DFT results

Compound & Symmetry & Method & Energy of mixing from Ag2ZnGeSe4 and Cu2ZnGeSe4 in the I-42m structure [meV/atom] \\
\hline
CuAgZnGeSe4 & C2 & PET-OMat-S (machine-learned potential) & 6.352 \\